DFT results

Within r²SCAN+rVV10 on r²SCAN geometries, one impact of a neutral 50 eV Ar atom on Si(111), with one H on each top Si atom, after 5.2 exchanges per nm² of H for F (incident along the normal, on a line that passes 1.28 Å from F 1.6 Å above the top and 1.25 Å from Si 0.1 Å below the top, slab at 0 K, at the moment of the greatest force on the projectile) (remark: not checked against measurements; one trajectory, not a mean) is found to have a system potential energy measured from that of the unperturbed target and the free projectile of 24.55 eV.
Within PBEsol on r²SCAN geometries, one impact of a neutral 25 eV Cl atom on fluorinated (1̄11) facet of m-HfO₂ carrying 18.3 F per nm² (normal incidence, impact parameter 1.14 Å to F (1.0 Å above the top) and 1.30 Å to Hf (0.5 Å below the top), slab at 0 K, at the instant of peak force on the projectile) (remark: not checked against measurements; one trajectory, not a mean) is found to have a system potential energy measured from that of the unperturbed target and the free projectile of 11.61 eV.